Formula; System; Theory; Remark; Result
a-InGaZnO (In:Ga:Zn = 1:3:2); pristine structure; LAK ΔSCF on r2SCAN geometries; "such values missed their lab check; a learned potential made the glass"; "change in the mean binding-energy difference O 1s less In 3d (relative to crystalline In2O3, highest of 8 quenched samples) 0.44 eV; scatter (1σ) of the change in the mean binding-energy difference O 1s less In 3d (over 8 quenched samples) 0.12 eV; change in the mean binding-energy difference O 1s less Zn 2p (relative to crystalline ZnO, mean over 8 quenched samples) -0.23 eV; change in the mean binding-energy difference O 1s less Zn 2p (relative to crystalline ZnO, lowest of 8 quenched samples) -0.32 eV; change in the mean binding-energy difference O 1s less Zn 2p (relative to crystalline ZnO, highest of 8 quenched samples) -0.11 eV; scatter (1σ) of the change in the mean binding-energy difference O 1s less Zn 2p (over 8 quenched samples) 0.08 eV"
a-InGaZnO (In:Ga:Zn = 2:1:3); melt-quench model no. 7, without defects; HSE06 ΔSCF on r2SCAN geometries; "such values missed their lab check; a learned potential made the glass"; "change in the mean binding-energy difference O 1s less In 3d (relative to crystalline In2O3) 0.01 eV; change in the mean binding-energy difference O 1s less Ga 2p (relative to crystalline β-Ga2O3) -0.24 eV; change in the mean binding-energy difference O 1s less Zn 2p (relative to crystalline ZnO) -0.29 eV"
melt-quenched amorphous InGaZnO4 (quench rate 3 K/ps); melt-quench model no. 6, without defects; LAK ΔSCF on r2SCAN geometries; "such values missed their lab check; a learned potential made the glass"; "change in the mean binding-energy difference O 1s less In 3d (relative to crystalline In2O3) 0.14 eV; change in the mean binding-energy difference O 1s less Ga 2p (relative to crystalline β-Ga2O3) -0.27 eV; change in the mean binding-energy difference O 1s less Zn 2p (relative to crystalline ZnO) -0.33 eV"
a-InGaZnO (In:Ga:Zn = 3:2:1); melt-quench model no. 6, without defects; LAK ΔSCF on r2SCAN geometries; "such values missed their lab check; a learned potential made the glass"; "change in the mean binding-energy difference O 1s less In 3d (relative to crystalline In2O3) 0.08 eV; change in the mean binding-energy difference O 1s less Ga 2p (relative to crystalline β-Ga2O3) -0.39 eV; change in the mean binding-energy difference O 1s less Zn 2p (relative to crystalline ZnO) -0.41 eV"
amorphous In-Ga-Zn oxide (In:Ga:Zn = 1:2:1); defect-free, quenched sample 8; HSE06 ΔSCF on r2SCAN geometries; "such values missed their lab check; a learned potential made the glass"; "change in the mean binding-energy difference O 1s less In 3d (relative to crystalline In2O3) 0.20 eV; change in the mean binding-energy difference O 1s less Ga 2p (relative to crystalline β-Ga2O3) -0.25 eV; change in the mean binding-energy difference O 1s less Zn 2p (relative to crystalline ZnO) -0.26 eV"
a-InGaO (In:Ga = 1:5); melt-quench model no. 4, without defects; HSE06 ΔSCF on r2SCAN geometries; "such values missed their lab check; a learned potential made the glass"; "change in the mean binding-energy difference O 1s less In 3d (relative to crystalline In2O3) 0.25 eV; change in the mean binding-energy difference O 1s less Ga 2p (relative to crystalline β-Ga2O3) -0.18 eV"
a-InGaZnO (In:Ga:Zn = 2:1:2); melt-quench model no. 6, without defects; HSE06 ΔSCF on r2SCAN geometries; "such values missed their lab check; a learned potential made the glass"; "change in the mean binding-energy difference O 1s less In 3d (relative to crystalline In2O3) 0.02 eV; change in the mean binding-energy difference O 1s less Ga 2p (relative to crystalline β-Ga2O3) -0.36 eV; change in the mean binding-energy difference O 1s less Zn 2p (relative to crystalline ZnO) -0.28 eV"